crystal	symmetry	method	average distance from Zn to its 5 nearest neighbors [angstrom]	average distance from Hg to its 5 nearest neighbors [angstrom]
Y2Au2ZnHg2	Cm, no. 8	DFT (r2SCAN)	2.690	2.894